Within LDA, NaCl-type indium(III) phosphide (-0.5% biaxial strain in the (110) plane) is found to have a theoretical band gap of 0.0 eV. When InP (F-43m) is measured, the band gap is 1.3 eV (p-type).

Within PBEsol, CaLa<sub>2</sub>O<sub>6</sub>Zr (R3) is found to have a lowest zone-centre optic mode frequency (negative when imaginary) of 117.0 cm⁻¹, a mean clamped-ion dielectric constant of 4.571, a long-wavelength index of refraction (isotropic average) of 2.138 and an extraordinary minus ordinary refractive index of -0.062.

Ag<sub>3</sub>Mg<sub>2</sub>Sr (P6/mmm) was studied in SCAN (remark: doubtful: it includes the strain energy of another functional's geometry), where its formation enthalpy equals -0.3 eV atom⁻¹.

Within M06, ordered BeSe<sub>0.25</sub>Te<sub>0.75</sub> (P-4m2) (at 4 GPa) is found to have a theoretical lowest direct band-gap energy E<sub>dir</sub> of 3.390 eV.